[PBE] zinc oxide: formation energy per atom = -1.4 eV atom⁻¹; vs experimental value: formation enthalpy -348.28 kJ/mol (zincite, 298 K)